compound; space group; system; method; remark; result
4H-silicon carbide; -; complex of a Sc atom occupying a Si lattice site and a Be atom occupying a Si lattice site (ScSi–BeSi), 4H polytype, charge -2, spin 1/2, on the hexagonal site of Si and the quasi-cubic site of Si, about Cs symmetry, nucleus: C with 4 Si at 1.86 to 1.91 Å, 2.81 Å from the atom with the most spin, mean of 2 alike; DD-PBE0 on HSE06 geometries; -; "carbon-13 contact hyperfine coupling 15.9 MHz; dipolar ¹³C hyperfine coupling constant T (A∥ = a_iso + 2T) 4.97 MHz; atomic spin population (Voronoi partitioning) 0.045 electrons"
an O vacancy with added 2 H near the interface of amorphous La2O3 on amorphous SiO2; -; 0.5 Å into the amorphous La2O3 from interface 1; r²SCAN; "one site in one model; shallow levels aren't counted; the passivant doesn't stay bonded at the defect; includes a wider rearrangement of the stack; its depth differs with its charge"; "stable charge state at the VBM of amorphous La₂O₃ 4 e; most stable charge state when EF lies at the CBM of a-La₂O₃ 0.00 e"
SiO₂/Si₀.₅Ge₀.₅(001) strained to Si; -; Si dangling bond (backed by two Si and one Ge, a model of the Pb1 centre) near the interface, 1.0 Å into the Si0.5Ge0.5 from interface 1, total charge -1, reaction: Si-H + H in a bond of the channel → bare Si + H2; HSE06; "one path at one site in one model; the bonds that change differ from those named; the products have a lower arrangement; this method missed its lab check"; energy of the final state relative to the neutral dangling bond alone, H2 in the gas and an electron at the conduction edge of Si0.5Ge0.5 -0.02 eV
F at the S site of monolayer GeS in its puckered, phosphorene-type phase (free-standing); -; -; rev-vdW-DF2; "a lower bound, as the guest's own compounds aren't counted; not checked against measurements"; "E_f (q = 0, Ge-rich, μ_F from F₂ gas) -1.67 eV; E_f (q = 0, S-rich, μ_F from F₂ gas) -1.21 eV"
gaseous SbMe2(OiPr); -; name: isopropoxodimethylantimony; ωB97M-V without VV10//ωB97X-D3(BJ); not checked against measurements; average static electronic dipole polarizability 16.8 Å^3
the reaction Si2Cl6* → SiCl2SiCl3* + Cl* on Si-terminated NiSi2(111) precovered with 15.6 Ni per nm²; -; 1.15 nm² cell; optB88-vdW//rev-vdW-DF2; "the same calculation in rev-vdW-DF2 missed its lab check on clean surfaces' barriers; the saddle is mainly another motion than the bond's breaking"; "activation energy from the adsorbed reactant 0.20 eV; apparent activation barrier, referenced to the gas-phase reactant -0.89 eV"
Ti2N; P42/mnm; S trapped at a vacancy of N, S next to 6 Ti; r²SCAN; rough, from a coarse k-mesh; Ω_rel 12.9 Å^3
bare molybdenum (110) substrate; -; gain peak (mostly the Si-H stretch of SiH bonded to four Mo) in the infrared difference spectrum (after less before, reacting groups only, field normal to the surface, 20 cm-1 line width) of the step SiH3* → SiH2* + H* (earlier: SiH4 dissociates at its bond to H), 1.1 nm² cell; r²SCAN+rVV10; "not checked against measurements; the product may have lower forms"; height-matched single-line IR intensity gained per simulation cell 29 km/mol
reconstructed a-InGaZnO₄ surface with OH, further modified with 3.4 HF per nm²; -; recoil ejection of Zn from the surface, kick along the outward normal to the Zn atom, which has 3 Zn-O and 1 Zn-F bonds to the surface and lies 1.29 Å below the highest atom, 1.16 nm² cell at 0 K; r²SCAN molecular dynamics; "not checked against measurements; may be off, as the trajectory didn't conserve energy well; a learned potential made the glass"; threshold recoil energy for ejection of Zn as ZnF(OH) 9.97 eV
zinc-blende indium(III) phosphide; -; Si atom occupying a P lattice site (SiP), charge 0, spin 1/2, about Cs symmetry, nucleus: In with 3 P at 2.55 to 2.59 Å and 1 Si at 2.56 Å, 2.56 Å from the atom with the most spin, mean of 2 alike; DD-PBE0 on HSE06 geometries; "sensitive to the k-mesh; the isotropic part lacks core polarization"; "isotropic part of the ¹¹⁵In hyperfine interaction -41.7 MHz; anisotropic ¹¹⁵In hyperfine interaction constant b (A∥ = a + 2b) 8.35 MHz"
CH₃C(CH)(O)O(ads) → CH₃C(C)(O)O(ads) + H(ads) on the Ir(100) surface; -; -; RPBE//rev-vdW-DF2; -; activation energy from the adsorbed reactant 0.71 eV
O-atom transfer CuI(g) + N₂O(g) → CuOI(g) + N₂(g); -; -; transition-state theory with Eckart tunneling on ωB97M-V//ωB97X-D3(BJ); "this method missed its lab check on rates; spin-contaminated; a lower saddle may exist; needs a change of spin, so may be far slower; a far lower saddle may exist"; "log10 of the fraction of collisions leading to reaction at 100 °C (singlet path, high-pressure limit) -18.8; log10 of the fraction of collisions leading to reaction at 200 °C (singlet path, high-pressure limit) -15.5; log10 of the fraction of collisions leading to reaction at 300 °C (singlet path, high-pressure limit) -13.2; log10 of the fraction of collisions leading to reaction at 400 °C (singlet path, high-pressure limit) -11.6"
alpha-aluminum oxide; -; complex of a missing O atom and a Ca atom occupying an Al lattice site (VO–CaAl), in its lowest form at each charge; r²SCAN; "the supercell may bias an open shell's anisotropy; not checked against measurements"; "lowest eigenvalue of the elastic dipole tensor in charge state 0 (positive for lattice expansion) 8.8 eV; median of the three elastic dipole tensor eigenvalues for the defect with charge 0 (positive when the crystal tends to expand) 14.8 eV; maximum eigenvalue of the elastic dipole tensor Pij for q = 0 (positive = expansive) 18.5 eV"
(011̄2)-oriented InF₃ surface; -; ligand transfer F* + Ga(NMe2)3 → NMe2* + GaF(NMe2)2, which hands NMe2 to a top In atom (originally bonded to 6 F), 1.17 nm² cell; r²SCAN+rVV10; "this method missed its lab check on barriers; a higher saddle may lie on the way; a lower path may exist; a structure isn't fully relaxed; its electronic state is in doubt; the product has a lower form; the saddle may be that of another motion"; overall activation barrier including product desorption (maximum energy increase from any state to a subsequent one) 4.26 eV
diamond cubic silicon; Fd3̄m, no. 227; complex of substitutional Te and substitutional S (TeSi–SSi), in its lowest form at each charge; HSE06; -; "lowest of the three principal elastic dipole components, charge +1, Fermi level pinned to the VBM (positive = lattice dilation) 4.1 eV; second-largest principal value of the elastic dipole tensor Pij at q = +1 with the Fermi level at the valence band edge (positive sign for expansion) 4.1 eV; P1 in the +1 charge state for EF = Ev (elastic dipole principal values ordered P1 ≥ P2 ≥ P3, positive for dilatation of the crystal) 13.4 eV"
a-Al₂SiO₅; -; reaction Al-O + HBr → Al-Br + H-O of one molecule with one Al-O bond, mean over 3 typical bonds; rev-vdW-DF2 on r²SCAN+rVV10 geometries; "the same calculation in r2SCAN+rVV10 missed its lab check on reaction energies; a learned potential made the glass; the search is unsure in glasses with a metal; many such bonds gave no path; at some sites the attacked bond doesn't fully break; at some sites the search may have missed a lower form"; reaction energy relative to the gas-phase molecule and the pristine glass (negative = exothermic) 1.41 eV
ferroelectric orthorhombic hafnia; -; complex of the O self-interstitial and a Si atom occupying a Hf lattice site (Oᵢ–Si_Hf), charge 0, C1 symmetry, local vibrational mode: the only one, mainly a stretch of O-O; r²SCAN; "its lab check passed, but had no case like this; the structure may be metastable in r2SCAN"; "harmonic vibrational frequency 1027 cm^-1; harmonic wavenumber after ¹⁶O → ¹⁸O isotopic substitution of the defect's oxygen 997 cm^-1; localized-mode frequency in the harmonic approximation with an O at 1.43 Å from the defect's O labeled as ¹⁸O rather than ¹⁶O 1002 cm^-1"
a P vacancy near the interface of Al2O3 on In-terminated InP(001); -; 2.0 Å into the InP from interface 1, the upper cation-terminated (001) face of InP against Al2O3, at a site bonded to 4 In, Fermi level at the VBM of InP, against black P; HISS; "one site in one model; includes a wider rearrangement of the stack; not converged with the cell's size; not checked against measurements"; formation energy for a defect charge of -1 3.69 eV
wurtzite gallium(III) nitride; -; complex of a Sc atom occupying a Ga lattice site and a Li atom occupying a Ga lattice site (ScGa–LiGa), charge 0, spin 1, about Cs symmetry, nucleus: Ga with 4 N at 1.93 to 1.94 Å, 1.94 Å from the atom with the most spin, mean of 2 alike; HSE06; the isotropic part lacks core polarization; "⁶⁹Ga A-tensor eigenvalue of least magnitude -51.0 MHz; ⁶⁹Ga A-tensor eigenvalue of intermediate magnitude -52.5 MHz; gallium-69 hyperfine parameter along the principal axis of strongest coupling -53.1 MHz"
gas-phase adduct of WBr₄F with HF preceding protonolysis to WBr₃F₂ and HBr; -; doublet; PBE0-D3(BJ)//ωB97X-D3(BJ); "not checked against measurements; strong spin-orbit coupling is left out"; enthalpy change from the free reactants at 298 K -20.0 kJ mol⁻¹
F out-diffusion at the Si-terminated tetragonal MoSi₂(112) surface; -; the most weakly bound atom of an adsorbed layer of 9.7 F atoms/nm² (8 per cell), with the others left on the surface, from its most stable site up to 2.15 Å deep to that on the surface; RPBE on rescaled rev-vdW-DF2 geometries; "not checked against measurements; a whole plane shifted sideways, so it may depend on the slab's size; a lower route may have been missed"; overall energy barrier without zero-point correction 0.58 eV
1L NbOClBr (NbOI₂ prototype) with alternating Cl and Br bridges and Cl-bridged metal dimers; -; uniform polarization reversal at fixed lattice; r²SCAN+rVV10; not checked against measurements; polarization switching barrier 18.31 meV per 8-atom cell
aqueous cleavage of the Si-O bond of Si(OH)-O at a corner of the cube Si8O12, whose other corners bear H (a cluster model of SiO2) by acid hydrolysis with H3O⁺; -; 3 further explicit waters, etchant at 1 mol/L, associative path; LC-ωPBE-D3(BJ)/SMD//B3LYP-D4; "this method missed its lab check; in ωB97M-V/SMD it lies below a neighboring minimum, so is no barrier from that side; probably too high, as the hydronium must stay beside the bond"; Gibbs energy ΔG at 25 °C of transition state 2 (2 hydrogen transfers) referenced to infinitely separated reactants 93.3 kJ mol⁻¹
Pt(111)-supported Sb5 cluster; -; lowest form found, unreacted with the surface; r²SCAN+rVV10; "this method missed its lab check; a larger cell may hold a lower, longer shape; the program warned about an electronic state"; "−E_form per atom of the adsorbed cluster, relative to isolated adatoms (positive = stable) -0.48 eV; reaction energy for cluster(N) → cluster(N−1) + isolated adatom, all adsorbed -0.69 eV; per-atom atomization energy of the supported cluster, to free atoms and the bare surface 4.56 eV; binding energy relative to separate adsorbed clusters of 3 and 2 atoms (positive if bound) -0.90 eV"